Simulation summary

| Formula | Space group | Theory | Electron population outside the atomic regions per formula unit |
|---|---|---|---|
| La5Sc4Ge4 | I4/m | r2SCAN | 0.50 |